| Compound | Space group | System | Method | Total magnetic moment change ΔM upon vacancy formation [μB] |
|---|---|---|---|---|
| CaPd3S4 | Pm-3n | neutral S vacancy | r²SCAN | 0.00 |
| monoclinic Au1 O6 Y3 | #12 | neutral vacant oxygen site | r²SCAN | 0.00 |